According to HSE06, Sr2Mn3As2O2 in I-4m2, #119 (at the lattice parameters of Ba2Mn3As2O2) (remark: doubtful) has a calculated E_gap of 0.31 eV. According to vdW-DF-cx, 1T-tantalum(IV) selenide in P-3m1, #164 has a calculated E_gap of 0.00 eV. Measurements on TaSe2 (phase not stated) find a band gap of 0 eV (a metal, no gap).